Computed values

We ran PET-MAD-S 1.6 (machine-learned potential) on rhombohedral CsKClI [R3m] (under +3.38% shear between [1-100] and [0001]) and found that its strain energy Es is 1.727 meV/atom and its shearing stress (τ) is 0.391 GPa.
When ZrO2 [P42/nmc] (-4.5% biaxial strain in the (100) plane) is calculated with GGA-PBE, the strain energy Es is 44.27 meV/atom and the average in-plane stress (σxx + σyy)/2 (tensile > 0) is -14.54 GPa.
When Zn2SSe [P-4m2] (-1.5% biaxial strain in the (100) plane) is calculated with GGA-PBEsol, the strain energy Es is 4.111 meV/atom and the average in-plane stress (σxx + σyy)/2 (tensile > 0) is -2.006 GPa.
When alpha-quartz SiO2 [P3221] (-4.5% biaxial strain in the (0001) plane) is calculated with GGA-PBEsol, the strain energy Es is 15.56 meV/atom and the average in-plane stress (σxx + σyy)/2 (tensile > 0) is -4.214 GPa.
When LiSbSe2 [I41/amd] (+0.75% biaxial strain in the (100) plane) is calculated with GGA-PBE, the strain energy Es is 0.839 meV/atom and the average in-plane stress (σxx + σyy)/2 (tensile > 0) is 0.710 GPa.
When rhombohedral ZnSiO3 [R32] (+1% isotropic strain within the (0001) plane) is calculated with GGA-PBEsol, the strain energy Es is 2.599 meV/atom and the average in-plane stress (σxx + σyy)/2 (tensile > 0) is 5.030 GPa.
We ran PET-MAD-S 1.6 (machine-learned potential) on trigonal SnSi5C6 [P3m1] (+1.5% biaxial strain parallel to (10-10), zero out-of-plane strain) and found that its strain energy Es is 7.871 meV/atom and its average in-plane stress (σxx + σyy)/2 (tensile > 0) is 7.233 GPa.
We ran PET-OMAD-S (machine-learned potential) on orthorhombic CuAlAsBr [I2_12_12_1] (-0.8% isotropic strain within the (001) plane) and found that its strain energy Es is 0.483 meV/atom and its average in-plane stress (σxx + σyy)/2 (tensile > 0) is -0.416 GPa.